Simulation summary

NaNbF5 in No. 15 by r²SCAN => local magnetic moment on Nb 0.46 μB
Li2SrUCl8 in No. 65 by r2SCAN+U => local magnetic moment on U 1.87 μB
LiVF4 in No. 13 by r2SCAN+U => local magnetic moment on V 1.50 μB
TiNi12Zn3 in No. 123 by r²SCAN => local magnetic moment on Ti -0.15 μB